DFT-r2SCAN run on Y3Ag2Ga (P4/mmm) finished: cell volume per atom = 23 Å³/atom
DFT-r2SCAN run on Ba2KO6I (#148), K_Ba[0] defect, 30-atom supercell finished: total spin magnetic moment of the cell = 1 μ_B, largest on-site spin moment = 0.139 μ_B
DFT-r2SCAN run on IrRu3 (#187), (11-20) face, d_slab = 6.7 Å finished: mean distance to the closest neighbouring atom = 2.560 Å, z_max − z_min of the slab's atomic positions = 5.183 Å, minimum distance between any two atoms = 2.542 Å
DFT-HSE06 run on Ag2SiAs2 (#122), (1 1 0) face, d_slab = 7.2 Å finished: γ_surf = 0.5 J/m^2